Simulation summary

Formula  Space group  Functional  Remark  top zone-centre optical mode [cm^-1]
W2Mo  Cmcm  r2SCAN  without LO-TO splitting  257